DFT results

gallium nitride (GaN) (P6̄m2) (at p = 10 GPa) was studied in GFN1-xTB (tight binding), where its relative enthalpy ΔH vs. the P63/mmc polymorph equals 326.8 meV per atom.
Within PBE+D3(BJ), silica (SiO₂) (P6₂22) (at p = 4 GPa) is found to have a relative enthalpy ΔH vs. the P63/mmc polymorph of -113.7 meV per atom.
gallium phosphide (GaP) (P6̄m2) (at p = 1.5 GPa) was studied in revTPSS (remark: doubtful: it includes the strain energy of another functional's geometry), where its relative enthalpy ΔH vs. the P63/mmc polymorph equals -38.87 meV per atom.
Within DFT-PBE, hafnium nitride (HfN) (P6₃mc) (at p = 5 GPa) (remark: doubtful: it includes the strain energy of another functional's geometry) is found to have a relative enthalpy ΔH vs. the P63/mmc polymorph of 499.0 meV per atom.